Crystal  Symmetry  Method  Remark  Result
Nd1 P5  P2₁/m  hybrid DFT (HSE06)  doubtful: the result may owe much to the strain of another method's geometry  calculated E_g 0.00 eV
Al3 Mg1 Sb3 Te3 Zn2  Cm  PET-OMat-S+D3(BJ) (machine-learned potential)  -  Hill shear modulus 23.29 GPa; modulus of elasticity (Hill average) 60.24 GPa; Γ-point frequency of the computational cell's topmost phonon branch 315.7 cm^-1; energy relative to the composition-weighted average of ZnAlSbTe and MgAlSbTe in their R3m forms 1.195 meV/atom; ν_VRH 0.293; aggregate compressional wave velocity V_P 4.146 km/s
Ta2WMo8  C2/m  DFT (PBEsol)  -  K_0 271 GPa
P2 Y1 Zr1  R-3m  DFT (PBEsol)  -  c13 85.50 GPa; c33 185.3 GPa; c44 102.5 GPa; ν_VRH 0.242; aggregate compressional wave velocity V_P 6.512 km/s; polycrystalline transverse sound velocity 3.798 km/s